Simulation summary

r2SCAN gives a crystalline HfTiN2/amorphous HfSiO4 gate stack, with 2 O/nm² at the interface (remark: a learned potential made the glass) a vacuum work function of the electrode cleaved from the insulator of 4.794 eV and an unrelaxed Wad of 2.987 J/m2.
r2SCAN+rVV10 gives Immm V3B4(001) on P-3m1 Hf2N2S(0001) (remark: this method failed a lab check: work of separation) a work of separation (WoS) of 3.57 J/m2.
r2SCAN+rVV10 with HSE06 band edges predicts that the hexagonal MoS2(0001)/hexagonal PbI2(0001) [4H polytype] heterointerface has a band offset VBM(film) − VBM(substrate) of 1.02 eV.
r2SCAN+rVV10 with HSE06 band edges gives P63/mmc NiAs(10-10) on P3121 Te(10-10) (remark: this method failed a lab check: a barrier's change between two metals on one substrate) a barrier height ΦBn of 0.37 eV and a barrier height ΦBp of 0.05 eV.
r2SCAN+rVV10 predicts that R-3m LiPb(11-20) on Fm-3m Au(111) has a work of separation (WoS) of 1.66 J/m2, a smallest cross-interface atomic separation of 2.57 Å and a ΔΦ (film relative to the substrate) of -1.38 eV.
r2SCAN+rVV10 predicts that C2/c SrAl4O7(001) on F-43m GaN(110) has a work of separation (WoS) of 1.47 J/m2, a smallest cross-interface atomic separation of 1.90 Å and an interfacial dipole of 0.47 eV.
r2SCAN+rVV10 with HSE06 band edges gives P-3m1 CaMg2Sb2(0001) on P-3m1 CaMg2N2(0001) a band offset VBM(film) − VBM(substrate) of 0.94 eV and a band offset CBM(film) − CBM(substrate) of -1.19 eV.
r2SCAN predicts that the Pt2Te3/Si(111) interface has an interfacial energy σ of -0.67 J/m2.